Computed values

At the DFT-HSE06 level, Ag_Ru in RuTa3 (Fm-3m) (sublattice concentration 1/8) shows a DOS near E_F (about ±0.4 eV) of 0.548 states/eV per atom.
At the DFT (LDA) level, a neutral P vacancy in Cs2Al2P2O9 (P-1) (45-atom cell, from the pure elements) (remark: doubtful: it includes the strain energy of another functional's geometry) shows an E_form of 12.25 eV.
According to optB88-vdW, Sn substituting for Nb in A15 Nb3Ge (Pm-3n) (1 in 24) (remark: doubtful: it includes the strain energy of another functional's geometry) has an energy of substitution of 0.71 eV.
At the DFT-HSE06 level, the Al4PAs3 (11-20) surface (P3m1) (7.9 Å thick layer) shows a surface formation energy of 0.75 J/m².